Relaxed structures from a DFT study of an ordered monolayer of the thiol C11H24S (R-SH → RS* + H*, R = undecyl, H* on a surface anion) on bare wurtzite ZnO(10-10)

They can include metastable forms, forms that only their symmetry keeps from distorting, and reference structures, such as a clean host or a free molecule. Many lattices were held, and may come from another functional. Learned potentials proposed many of the starting structures, and made any amorphous part.

A slab (33 C, 72 H, 32 O, 3 S and 32 Zn atoms), relaxed in rev-vdW-DF2 with the first 32 atoms held:
172
Lattice="12.9026 0 0 0 5.1962 0 0 0 42" pbc="T T F"
O 1.611 1.972 1
O 4.837 1.972 1
O 8.062 1.972 1
O 11.288 1.972 1
Zn 1.607 0.163 1.344
Zn 4.833 0.163 1.344
Zn 8.059 0.163 1.344
Zn 11.284 0.163 1.344
Zn 3.224 2.578 1.815
Zn 6.45 2.578 1.815
Zn 9.675 2.578 1.815
Zn 12.901 2.578 1.815
O 3.22 4.541 1.964
O 6.446 4.541 1.964
O 9.671 4.541 1.964
O 12.897 4.541 1.964
O 0.003 1.941 3.765
O 3.228 1.941 3.765
O 6.454 1.941 3.765
O 9.68 1.941 3.765
Zn -0.001 5.179 3.878
Zn 3.225 5.179 3.878
Zn 6.45 5.179 3.878
Zn 9.676 5.179 3.878
Zn 1.616 2.556 4.675
Zn 4.841 2.556 4.675
Zn 8.067 2.556 4.675
Zn 11.293 2.556 4.675
O 1.612 4.53 4.758
O 4.838 4.53 4.758
O 8.064 4.53 4.758
O 11.289 4.53 4.758
O 1.664 1.933 6.581
O 11.265 1.933 6.561
O 4.845 1.96 6.628
O 8.063 1.955 6.615
Zn 8.05 5.169 6.638
Zn 11.299 5.157 6.64
Zn 1.635 5.145 6.66
Zn 4.824 5.169 6.655
Zn 0.01 2.52 7.5
Zn 9.697 2.529 7.596
Zn 6.456 2.55 7.617
O 3.246 4.536 7.642
O 6.45 4.548 7.635
O 9.667 4.522 7.586
O 12.897 4.503 7.561
Zn 3.224 2.539 7.659
O 12.869 1.856 9.317
Zn 9.687 5.174 9.408
O 9.748 1.942 9.496
O 6.495 1.969 9.541
Zn 0.112 5.103 9.456
Zn 3.106 5.148 9.547
Zn 6.42 5.194 9.478
O 3.201 1.942 9.57
O 11.26 4.446 10.426
O 8.058 4.473 10.425
Zn 1.494 2.521 10.52
O 1.592 4.449 10.459
O 4.831 4.489 10.472
Zn 4.832 2.446 10.616
Zn 11.392 2.378 10.579
Zn 8.097 2.455 10.628
H 11.233 4.855 11.32
H 8.211 4.954 11.296
H 4.784 4.948 11.362
S 0.057 1.92 12.323
S 9.145 1.429 12.361
S 5.019 1.559 12.688
H 3.102 3.075 12.846
H 12.109 4.15 12.849
C 12.8 3.449 13.34
H 0.878 3.948 13.347
C 3.65 2.443 13.565
H 2.937 1.688 13.938
H 7.498 3.538 13.932
H 7.446 1.072 14.031
C 8.418 1.589 14.033
H 4.952 3.996 14.3
H 9.2 3.57 14.448
C 8.25 3.011 14.55
H 2.599 4.77 14.638
H 9.106 1.025 14.687
H 11.374 2.571 14.708
C 4.188 3.306 14.702
C 12.3 3.173 14.752
H 11.286 5.073 14.911
H 0.138 2.564 15.304
H 4.699 2.662 15.442
C 3.087 4.117 15.389
C 12.037 4.492 15.483
H 0.054 5.107 15.468
H 2.297 3.437 15.764
C 7.803 2.977 16.015
H 6.878 2.373 16.092
H 6.809 4.9 16.05
H 4.401 0.452 16.167
H 2.041 1.272 16.465
C 3.605 4.975 16.542
H 8.564 2.434 16.611
C 7.562 4.346 16.643
H 8.492 4.946 16.594
H 10.636 3.719 16.946
C 11.56 4.329 16.925
H 10.559 1.05 17.022
C 2.512 0.607 17.216
H 4.088 4.323 17.297
H 12.311 3.757 17.504
C 11.303 0.475 17.61
H 12.231 1.08 17.588
H 1.707 5.131 17.572
H 3.84 2.107 18.037
H 6.167 3.658 18.148
C 7.1 4.254 18.097
H 6.13 0.989 18.16
H 1.497 2.977 18.287
C 3.021 1.446 18.387
H 7.807 1.007 18.714
H 7.847 3.684 18.685
C 6.87 0.417 18.753
C 1.935 2.296 19.044
C 10.817 0.347 19.053
H 3.475 0.779 19.147
H 9.877 4.958 19.074
H 9.865 2.291 19.153
H 1.105 1.641 19.376
H 11.55 4.953 19.637
C 10.594 1.695 19.738
H 11.537 2.276 19.72
H 3.286 3.75 19.903
H 0.966 4.692 20.104
C 6.392 0.321 20.2
C 2.439 3.114 20.231
H 5.448 4.937 20.238
H 5.455 2.268 20.259
H 7.127 2.257 20.825
H 7.124 4.931 20.791
C 6.18 1.683 20.858
C 1.365 3.995 20.867
H 2.854 2.43 20.997
H 9.149 1.006 21.193
C 10.104 1.565 21.18
H 0.509 3.366 21.18
H 9.195 3.528 21.314
H 2.727 0.221 21.747
H 10.82 0.949 21.754
H 0.378 1.185 21.95
C 9.916 2.908 21.885
H 10.871 3.469 21.867
C 1.87 4.795 22.067
H 4.739 1.032 22.339
C 5.688 1.603 22.303
H 4.768 3.555 22.324
C 0.795 0.485 22.694
H 2.269 4.097 22.828
H 6.41 1.019 22.909
C 5.478 2.975 22.941
H 6.429 3.538 22.913
H 12.861 5.075 23.081
H 8.485 2.205 23.344
C 9.434 2.773 23.33
H 1.192 1.082 23.53
H 8.513 4.747 23.476
H 10.16 2.163 23.899
C 9.237 4.12 24.024
H 10.184 4.684 24.073
H 4.006 2.36 24.429
C 4.968 2.899 24.378
H 4.815 3.901 24.81
H 5.682 2.36 25.024
H 8.865 3.998 25.053

A slab (33 C, 72 H, 32 O, 3 S and 32 Zn atoms), relaxed in rev-vdW-DF2 with the first 32 atoms held:
172
Lattice="12.9026 0 0 0 5.1962 0 0 0 42" pbc="T T F"
O 1.611 1.972 1
O 4.837 1.972 1
O 8.062 1.972 1
O 11.288 1.972 1
Zn 1.607 0.163 1.344
Zn 4.833 0.163 1.344
Zn 8.059 0.163 1.344
Zn 11.284 0.163 1.344
Zn 3.224 2.578 1.815
Zn 6.45 2.578 1.815
Zn 9.675 2.578 1.815
Zn 12.901 2.578 1.815
O 3.22 4.541 1.964
O 6.446 4.541 1.964
O 9.671 4.541 1.964
O 12.897 4.541 1.964
O 0.003 1.941 3.765
O 3.228 1.941 3.765
O 6.454 1.941 3.765
O 9.68 1.941 3.765
Zn -0.001 5.179 3.878
Zn 3.225 5.179 3.878
Zn 6.45 5.179 3.878
Zn 9.676 5.179 3.878
Zn 1.616 2.556 4.675
Zn 4.841 2.556 4.675
Zn 8.067 2.556 4.675
Zn 11.293 2.556 4.675
O 1.612 4.53 4.758
O 4.838 4.53 4.758
O 8.064 4.53 4.758
O 11.289 4.53 4.758
O 1.635 1.931 6.551
O 11.275 1.926 6.583
O 4.863 1.963 6.613
O 8.055 1.959 6.628
Zn 1.606 5.158 6.641
Zn 4.851 5.178 6.64
Zn 11.284 5.137 6.664
Zn 8.072 5.169 6.652
Zn 0.013 2.508 7.547
Zn 3.208 2.542 7.557
Zn 9.697 2.529 7.627
Zn 6.459 2.558 7.637
O 0.019 4.495 7.573
O 3.241 4.536 7.602
O 9.655 4.524 7.618
O 6.447 4.557 7.65
Zn 3.176 0.001 9.423
O 0.098 1.847 9.367
O 3.155 1.958 9.433
Zn 6.485 0.021 9.483
O 9.731 1.911 9.519
Zn 9.789 5.12 9.522
Zn 12.81 5.099 9.471
O 6.431 1.994 9.587
O 11.306 4.42 10.41
Zn 11.408 2.489 10.52
O 1.654 4.451 10.497
O 4.833 4.511 10.468
O 8.048 4.483 10.477
Zn 8.164 2.446 10.624
Zn 4.757 2.455 10.552
Zn 1.557 2.37 10.69
H 1.631 4.877 11.382
H 4.785 4.911 11.371
H 8.062 4.947 11.367
S 3.661 1.579 12.377
S 12.77 2.025 12.382
H 12.135 4.352 12.624
S 8.416 1.541 12.679
H 6.52 3.058 12.927
H 2.994 3.751 13.211
C 12.626 3.628 13.293
H 0.74 3.994 13.514
C 7.132 2.465 13.629
C 3.525 2.892 13.656
H 4.539 3.235 13.907
H 6.456 1.727 14.093
H 8.444 4.087 14.196
H 10.857 2.999 14.356
H 1.823 1.982 14.644
C 11.839 3.451 14.587
H 10.997 0.248 14.71
C 7.737 3.389 14.681
H 6.077 4.774 14.667
C 2.803 2.42 14.913
H 12.365 2.733 15.244
C 11.645 4.784 15.318
H 12.62 0.112 15.392
H 3.386 1.616 15.4
H 8.325 2.791 15.403
C 6.65 4.182 15.41
H 2.013 4.381 15.365
H 5.923 3.48 15.866
C 2.615 3.6 15.87
H 7.92 0.616 16.054
H 3.6 4.068 16.067
H 5.52 1.315 16.407
C 7.176 5.12 16.494
H 10.092 4.084 16.656
C 11.06 4.617 16.72
H 10.18 1.395 16.874
H 0.982 2.766 17.032
C 6.06 0.721 17.171
C 1.959 3.256 17.206
H 11.723 3.963 17.319
H 7.722 4.532 17.257
H 1.113 0.024 17.513
C 10.864 0.746 17.457
H 11.83 1.29 17.495
H 5.312 0.02 17.59
H 2.579 2.52 17.753
H 7.311 2.344 17.869
C 1.764 4.509 18.06
H 4.925 3.072 18.192
H 2.74 5.025 18.169
C 6.554 1.647 18.28
H 9.352 0.049 18.84
C 10.323 0.581 18.877
H 7.083 1.048 19.047
C 5.438 2.449 18.951
H 9.49 2.575 19.031
H 4.668 1.753 19.34
H 0.205 3.736 19.351
C 1.179 4.256 19.446
H 11.001 5.12 19.455
C 10.145 1.904 19.622
H 0.329 1.035 19.677
H 11.122 2.422 19.688
H 6.718 4.022 19.701
H 1.838 3.565 20.008
H 4.35 4.807 20.019
C 5.938 3.337 20.089
C 0.994 0.352 20.241
H 1.968 0.874 20.314
H 6.442 2.706 20.847
C 4.84 4.155 20.767
H 8.577 1.237 20.954
C 9.564 1.737 21.026
H 4.049 3.474 21.139
H 8.809 3.761 21.182
C 0.431 0.139 21.645
H 6.157 0.478 21.558
H 10.205 1.048 21.61
H 12.356 4.818 21.573
C 9.408 3.053 21.787
H 3.769 1.306 21.871
H 12.513 2.129 21.854
H 10.403 3.526 21.905
C 5.356 5.006 21.928
H 1.093 4.649 22.208
C 0.259 1.439 22.428
H 1.239 1.949 22.514
C 4.262 0.639 22.599
H 5.832 4.345 22.675
H 7.75 2.45 23.036
H 3.481 5.186 23.03
C 8.76 2.888 23.162
H 4.664 1.267 23.41
H 8.093 4.956 23.366
H 11.593 0.733 23.733
C 12.574 1.236 23.824
H 9.336 2.151 23.752
C 8.658 4.201 23.936
H 11.758 3.246 24.053
H 9.658 4.62 24.135
H 0.315 0.541 24.394
C 12.41 2.543 24.597
H 0.481 3.042 24.74
H 8.154 4.065 24.906
H 11.968 2.377 25.592

A slab (33 C, 72 H, 32 O, 3 S and 32 Zn atoms), relaxed in rev-vdW-DF2 with the first 32 atoms held:
172
Lattice="-6.4513 5.1962 0 -6.4513 -5.1962 0 0 0 42" pbc="T T F"
O -8.066 -3.225 1
O -4.84 -3.225 1
O -8.066 1.972 1
O -4.84 1.971 1
Zn -11.295 0.163 1.344
Zn -8.07 0.163 1.344
Zn -4.844 0.163 1.344
Zn -1.618 0.163 1.344
Zn -6.453 -2.618 1.815
Zn -9.678 2.578 1.815
Zn -6.453 2.578 1.815
Zn -3.227 2.578 1.815
O -9.682 -0.655 1.964
O -6.457 -0.655 1.964
O -3.231 -0.655 1.964
O -6.457 4.541 1.964
O -6.449 -3.255 3.765
O -9.674 1.941 3.765
O -6.449 1.941 3.765
O -3.223 1.941 3.765
Zn -9.678 -0.017 3.878
Zn -6.452 -0.017 3.878
Zn -3.227 -0.017 3.878
Zn -6.452 5.179 3.878
Zn -8.061 -2.64 4.675
Zn -4.836 -2.64 4.675
Zn -8.061 2.556 4.675
Zn -4.836 2.556 4.675
O -11.29 -0.666 4.758
O -8.065 -0.666 4.758
O -4.839 -0.666 4.758
O -1.613 -0.666 4.758
O -4.847 -3.256 6.567
O -8.069 -3.24 6.614
Zn -11.275 -0.039 6.638
Zn -4.835 -0.017 6.639
Zn -1.622 -0.026 6.639
O -8.074 1.948 6.598
O -4.824 1.961 6.626
Zn -8.084 -0.037 6.652
O -6.452 4.5 7.549
Zn -6.433 -2.614 7.567
O -9.691 -0.677 7.618
O -3.231 -0.653 7.618
O -6.446 -0.625 7.595
Zn -9.705 2.536 7.578
Zn -6.462 2.507 7.614
Zn -3.215 2.537 7.65
Zn -12.854 0.027 9.341
O -6.352 -3.228 9.429
O -9.739 1.918 9.43
Zn -6.537 -0.068 9.497
Zn -9.595 -0.046 9.505
Zn -3.261 -0.025 9.472
O -6.474 1.94 9.534
O -3.179 1.942 9.593
O -1.571 -0.696 10.321
O -11.307 -0.75 10.41
Zn -7.939 -2.594 10.531
O -8.072 -0.689 10.466
O -4.853 -0.731 10.462
Zn -8.111 2.427 10.516
Zn -4.816 2.412 10.638
Zn -4.761 -2.77 10.775
H -1.419 -0.292 11.216
H -11.474 -0.333 11.289
H -4.99 -0.209 11.317
S -6.597 -3.802 12.152
H -8.488 0.221 12.517
S -9.362 2.485 12.459
S -5.397 1.472 12.617
H -10.178 0.291 13.073
H -3.19 0.485 13.063
C -9.194 0.785 13.148
C -3.964 0.985 13.671
H -11.828 -0.526 13.919
C -6.512 -3.876 13.988
H -3.514 1.889 14.116
H -7.104 4.439 14.151
H -5.699 -3.2 14.304
H -4.98 -0.817 14.262
H -7.458 -3.487 14.395
C -12.706 -0.115 14.451
H -7.594 -1.01 14.555
C -8.736 0.82 14.598
H -7.82 1.435 14.673
C -4.485 0.041 14.755
H -9.318 -1.245 14.897
H -2.638 -1.022 15.109
C -8.451 -0.59 15.117
H -9.506 1.308 15.226
H -5.27 0.562 15.337
C -3.401 -0.48 15.699
H -4.761 3.212 15.882
C -12.47 -0.22 15.96
H -6.477 2.865 16.112
H -2.883 0.37 16.186
H -4.494 -2.252 16.275
H -11.65 0.467 16.251
C -5.668 3.557 16.416
H -0.467 0.126 16.502
H -6.946 -2.418 16.63
C -8.164 -0.631 16.616
H -8.678 -2.717 16.838
C -3.966 -1.413 16.771
H -7.313 0.041 16.846
C -7.855 -2.035 17.131
H -8.583 2.691 17.128
H -9.035 -0.222 17.164
H -4.737 -0.877 17.36
C -2.907 -1.977 17.717
H -4.163 1.705 17.893
C -5.446 3.453 17.926
H -5.883 1.342 18.089
H -2.385 -1.141 18.224
H -11.094 -1.04 18.227
H -10.445 1.43 18.261
C -5.087 2.045 18.403
H -6.358 3.792 18.452
C -7.663 -2.101 18.643
H -6.44 -3.884 18.665
H -1.72 1.005 18.848
C -9.93 2.27 18.769
H -6.841 -1.418 18.936
H -8.573 -1.715 19.145
H -8.098 1.179 19.146
C -7.356 -3.506 19.155
H -4.261 -2.402 19.352
C -8.877 1.712 19.726
H -3.643 0.181 19.884
C -4.899 1.944 19.918
H -5.369 -0.158 20.069
H -8.358 2.553 20.227
H -4.097 2.64 20.236
H -9.955 -0.079 20.279
C -4.563 0.531 20.393
H -5.821 2.29 20.423
C -7.182 -3.572 20.671
H -12.428 -0.173 20.704
C -9.456 0.773 20.782
H -1.259 -0.459 20.897
H -6.361 -2.891 20.969
H -8.095 -3.18 21.162
H -7.617 -0.289 21.204
C -0.436 0.22 21.195
H -10.251 1.3 21.345
H -3.166 -1.379 21.828
C -8.413 0.24 21.764
C -4.382 0.406 21.906
H -4.894 -1.686 22.01
H -3.566 1.077 22.24
H -9.491 -1.55 22.311
C -4.074 -1.025 22.35
H -7.916 1.092 22.268
H -5.298 0.759 22.418
C -0.257 0.162 22.712
C -8.998 -0.699 22.819
H -5.571 3.496 22.779
H -5.86 -4.386 23.003
H -7.326 3.284 22.98
H -1.15 0.596 23.2
C -6.474 3.939 23.23
H -7.148 -1.763 23.272
H -9.798 -0.172 23.371
C -7.95 -1.221 23.801
C -3.893 -1.175 23.859
H -3.677 -2.219 24.138
H -3.059 -0.552 24.223
H -6.348 3.919 24.324
H -4.802 -0.865 24.399
H -7.482 -0.391 24.355
H -8.39 -1.911 24.538

A slab (22 C, 48 H, 24 O, 2 S and 24 Zn atoms), relaxed in rev-vdW-DF2 with the first 24 atoms held:
120
Lattice="9.677 0 0 0 5.1962 0 0 0 42" pbc="T T F"
O 1.611 1.972 1
O 4.837 1.972 1
O 8.062 1.972 1
Zn 1.607 0.163 1.344
Zn 4.833 0.163 1.344
Zn 8.059 0.163 1.344
Zn 3.224 2.578 1.815
Zn 6.45 2.578 1.815
Zn 9.676 2.578 1.815
O 3.22 4.541 1.964
O 6.446 4.541 1.964
O 9.671 4.541 1.964
O 0.003 1.941 3.765
O 3.228 1.941 3.765
O 6.454 1.941 3.765
Zn -0.001 5.179 3.878
Zn 3.225 5.179 3.878
Zn 6.45 5.179 3.878
Zn 1.616 2.556 4.675
Zn 4.841 2.556 4.675
Zn 8.067 2.556 4.675
O 1.612 4.53 4.758
O 4.838 4.53 4.758
O 8.064 4.53 4.758
O 4.778 1.939 6.58
O 8.119 1.946 6.575
O 1.616 1.956 6.636
Zn 8.078 5.168 6.64
Zn 1.63 5.165 6.652
Zn 4.804 5.152 6.654
Zn 6.445 2.541 7.449
O 6.458 4.52 7.535
Zn 0.006 2.54 7.637
O 0.006 4.536 7.623
Zn 3.222 2.54 7.674
O 3.208 4.537 7.654
O 6.465 1.883 9.269
Zn 6.327 5.128 9.413
Zn 0.04 5.191 9.451
O 3.248 1.942 9.598
O 9.648 1.965 9.58
Zn 3.322 5.143 9.562
O 8.079 4.495 10.408
Zn 7.947 2.426 10.48
Zn 4.957 2.554 10.487
O 1.608 4.451 10.455
O 4.869 4.484 10.455
Zn 1.649 2.438 10.692
H 1.536 4.947 11.337
H 8.043 4.851 11.322
S 6.46 1.992 12.26
H 6.501 4.408 12.549
S 1.204 1.377 12.652
H 3.58 0.892 13.038
C 6.603 3.548 13.228
H 8.761 3.372 13.385
C 2.737 1.223 13.669
H 3.421 3.275 13.728
H 5.724 3.581 13.887
C 7.889 3.568 14.04
H 8.293 0.499 14.065
H 2.516 0.406 14.377
C 3.087 2.494 14.439
H 7.87 2.728 14.758
C 8.107 4.882 14.789
H 2.172 2.887 14.921
H 5.07 1.832 15.037
H 0.495 4.427 15.211
H 7.187 5.16 15.34
C 4.158 2.25 15.51
H 4.805 4.324 15.614
H 0.262 1.645 15.714
C 9.278 4.783 15.762
H 3.8 1.471 16.209
C 4.519 3.508 16.306
C 9.613 0.9 16.465
H 9.06 4.005 16.519
H 6.538 2.895 16.785
H 3.618 3.873 16.838
H 8.694 1.314 16.927
H 1.917 0.291 17.074
C 5.647 3.286 17.316
H 6.358 0.135 17.38
C 1.01 0.731 17.536
H 1.732 2.773 17.512
H 5.35 2.493 18.029
C 6.039 4.545 18.092
C 1.392 2.025 18.253
H 0.667 5.185 18.283
H 8.024 3.854 18.601
H 5.147 4.951 18.609
H 0.491 2.46 18.729
H 3.375 1.389 18.82
H 7.998 1.098 19.125
C 7.15 4.302 19.114
C 2.476 1.814 19.31
H 3.18 3.86 19.338
C 7.596 0.368 19.853
H 6.812 3.548 19.85
H 2.139 1.046 20.033
C 2.87 3.083 20.064
H 6.715 0.854 20.316
H 4.865 2.416 20.548
H 9.52 4.79 20.477
H 1.984 3.494 20.587
C 8.644 0.098 20.934
H 9.515 2.076 20.922
C 3.996 2.855 21.074
H 4.752 4.903 21.074
C 9.117 1.357 21.661
H 8.233 4.576 21.67
H 3.676 2.099 21.814
C 4.426 4.133 21.793
H 8.25 1.857 22.133
H 1.391 0.591 22.263
H 3.592 4.56 22.375
H 5.26 3.949 22.49
C 0.506 1.065 22.718
H 0.842 1.983 23.225
H 0.122 0.375 23.489

A slab (22 C, 48 H, 24 O, 2 S and 24 Zn atoms), relaxed in rev-vdW-DF2 with the first 24 atoms held:
120
Lattice="-6.4513 5.1962 0 -3.2257 -5.1962 0 0 0 42" pbc="T T F"
O -4.84 -3.225 1
O -8.066 1.972 1
O -4.84 1.972 1
Zn -8.07 0.163 1.344
Zn -4.844 0.163 1.344
Zn -1.618 0.163 1.344
Zn -3.227 -2.618 1.815
Zn -6.453 2.578 1.815
Zn -3.227 2.578 1.815
O -6.457 -0.655 1.964
O -3.231 -0.655 1.964
O -6.457 4.541 1.964
O -3.223 -3.256 3.765
O -6.449 1.941 3.765
O -3.223 1.941 3.765
Zn -6.452 -0.017 3.878
Zn -3.227 -0.017 3.878
Zn -6.452 5.179 3.878
Zn -4.836 -2.64 4.675
Zn -8.061 2.556 4.675
Zn -4.836 2.556 4.675
O -8.065 -0.666 4.758
O -4.839 -0.666 4.758
O -1.613 -0.666 4.758
O -4.833 -3.222 6.632
Zn -8.067 -0.022 6.639
Zn -1.616 -0.007 6.642
O -4.81 1.922 6.582
O -8.088 1.954 6.575
Zn -4.839 -0.065 6.66
Zn -6.444 2.551 7.494
Zn -3.21 -2.619 7.618
O -6.478 -0.703 7.567
O -3.204 -0.628 7.632
O -6.454 4.544 7.608
Zn -3.239 2.504 7.655
O -6.462 1.901 9.326
Zn -6.383 -0.084 9.432
Zn -0.019 -0.006 9.449
O -3.161 -3.251 9.51
Zn -3.309 -0.025 9.536
O -3.265 1.97 9.604
O -4.869 -0.669 10.423
O -8.084 -0.742 10.457
O -1.614 -0.724 10.457
Zn -7.997 2.433 10.534
Zn -4.957 2.39 10.544
Zn -4.807 -2.574 10.609
H -7.977 -0.325 11.344
H -1.615 -0.251 11.342
S -6.552 1.664 12.234
S -4.276 -3.671 12.521
H -4.513 -0.778 13.328
H -6.268 -2.58 13.408
H -6.081 4.478 13.373
H -1.61 -2.329 13.635
C -5.248 -2.761 13.79
C -7.013 2.558 13.777
C -4.586 -1.449 14.205
C -6.166 3.749 14.199
H -3.551 -1.663 14.533
H -5.143 3.421 14.463
H -7.002 1.79 14.566
H -5.342 -3.433 14.659
H -6.353 -0.475 14.992
H -2.776 -4 15.136
H -1.416 -0.476 15.087
H -4.5 1.217 15.087
C -5.343 -0.761 15.344
C -6.846 4.424 15.397
C -9.353 0.457 15.948
C -4.625 0.471 15.896
H -5.497 -1.484 16.169
H -3.601 0.184 16.209
H -6.976 3.683 16.209
H -8.335 0.176 16.281
H -4.682 -3.834 16.778
H -6.375 1.399 16.77
H -2.82 -2.12 16.888
H -4.485 3.081 16.877
C -3.66 -4.103 17.114
C -5.353 1.107 17.081
C -2.982 -2.863 17.693
C -4.643 2.326 17.671
H -5.488 0.346 17.874
H -0.57 0.343 17.916
H -3.632 2.029 18.015
H -1.975 -3.137 18.063
H -4.772 -1.909 18.447
H -6.411 3.275 18.476
H -7.712 -0.283 18.661
H -2.859 -0.265 18.661
C -3.777 -2.216 18.828
C -5.409 2.963 18.831
C -7.925 -1.03 19.451
C -3.078 -1.01 19.452
H -3.974 -2.971 19.613
H -5.589 2.201 19.613
H -6.94 -1.348 19.844
H -2.095 -1.326 19.852
H -4.856 -0.002 20.165
H -0.019 -0.014 20.174
H -7.746 1.563 20.411
H -2.923 1.589 20.404
C -8.721 -0.357 20.572
C -3.881 -0.338 20.567
C -7.986 0.827 21.201
C -3.153 0.851 21.195
H -4.116 -1.082 21.353
H -5.732 4.094 21.357
H -7.015 0.478 21.598
H -2.176 0.508 21.585
H -3.292 -3.305 21.939
H -4.914 1.897 21.946
C -2.327 -3.684 22.314
C -3.943 1.527 22.314
H -1.775 -2.83 22.739
H -3.396 2.386 22.735
H -8.995 0.81 23.137
H -4.147 0.822 23.137

A slab (22 C, 48 H, 24 O, 2 S and 24 Zn atoms), relaxed in rev-vdW-DF2 with the first 24 atoms held:
120
Lattice="-6.4513 5.1962 0 -3.2257 -5.1962 0 0 0 42" pbc="T T F"
O -4.84 -3.225 1
O -8.066 1.972 1
O -4.84 1.972 1
Zn -8.07 0.163 1.344
Zn -4.844 0.163 1.344
Zn -1.618 0.163 1.344
Zn -3.227 -2.618 1.815
Zn -6.453 2.578 1.815
Zn -3.227 2.578 1.815
O -6.457 -0.655 1.964
O -3.231 -0.655 1.964
O -6.457 4.541 1.964
O -3.223 -3.256 3.765
O -6.449 1.941 3.765
O -3.223 1.941 3.765
Zn -6.452 -0.017 3.878
Zn -3.227 -0.017 3.878
Zn -6.452 5.179 3.878
Zn -4.836 -2.64 4.675
Zn -8.061 2.556 4.675
Zn -4.836 2.556 4.675
O -8.065 -0.666 4.758
O -4.839 -0.666 4.758
O -1.613 -0.666 4.758
O -4.831 -3.26 6.605
Zn -8.062 -0.004 6.637
Zn -4.842 -0.04 6.644
O -4.847 1.935 6.559
O -8.061 1.976 6.619
Zn -1.617 -0.052 6.659
Zn -3.234 -2.673 7.632
O -6.46 -0.674 7.598
O -3.245 -0.684 7.598
Zn -3.248 2.525 7.558
Zn -6.417 2.574 7.578
O -6.427 4.569 7.623
Zn -6.458 -0.005 9.421
O -6.349 1.939 9.437
O -3.306 1.947 9.422
Zn -0.072 -0.057 9.525
Zn -3.15 -0.024 9.463
O -3.231 -3.251 9.578
O -4.845 -0.707 10.442
O -1.638 -0.674 10.427
Zn -4.901 -2.804 10.523
O -8.041 -0.697 10.509
Zn -7.998 2.599 10.475
Zn -4.828 2.422 10.755
H -4.824 -0.362 11.36
H -8.025 -0.204 11.364
S -6.919 1.843 12.377
S -2.915 1.891 12.398
H -1.397 -1.193 12.98
H -6.468 -0.979 13.074
H -3.963 -1.202 13.194
H -5.407 4.159 13.414
C -6.015 -1.872 13.538
C -7.328 3.216 13.549
C -4.613 -1.528 14.03
C -6.072 3.765 14.203
H -1.57 -2.392 14.301
H -6.64 -2.133 14.405
H -4.131 -2.426 14.462
H -5.229 0.453 14.612
H -3.639 -4.687 14.734
H -5.523 2.934 14.685
H -2.748 0.44 14.893
C -4.723 -0.414 15.079
H -7.598 0.573 15.058
C -6.33 4.87 15.227
C -3.407 0.052 15.691
H -5.394 -0.758 15.889
C -8.261 0.189 15.856
H -0.552 -0.699 16.02
H -2.878 -0.81 16.143
H -7.721 -0.662 16.317
H -4.196 1.968 16.309
H -2.582 -3.078 16.46
H -4.92 -3.119 16.587
H -6.529 2.195 16.736
C -3.629 1.127 16.756
C -8.479 1.271 16.911
C -2.347 1.667 17.381
C -7.184 1.79 17.531
H -4.283 0.723 17.553
H -2.683 -4.318 17.711
H -1.78 0.829 17.833
H -6.377 -1.615 17.989
H -6.627 0.942 17.974
H -1.516 -1.488 18.152
H -3.886 -1.504 18.298
C -5.82 -2.458 18.442
H -5.475 3.803 18.453
C -7.414 2.859 18.599
C -4.54 -1.928 19.084
H -3.257 2.33 19.228
C -6.128 3.376 19.238
H -8.075 2.452 19.386
H -3.975 -2.774 19.52
H -5.384 -0.046 19.738
H -5.567 2.524 19.667
H -0.515 0.06 19.905
H -2.886 0.123 19.966
H -7.689 0.219 20.112
C -4.788 -0.877 20.165
C -6.367 4.425 20.325
C -3.507 -0.31 20.772
C -8.307 -0.207 20.923
H -5.412 -1.314 20.967
H -6.986 3.985 21.131
H -2.91 -1.135 21.2
H -7.711 -1.033 21.353
H -4.348 1.588 21.445
H -2.695 -3.502 21.585
C -3.766 0.743 21.849
C -8.557 0.855 21.992
H -2.825 1.148 22.255
H -7.614 1.267 22.385
H -4.34 0.318 22.689
H -9.123 0.438 22.842
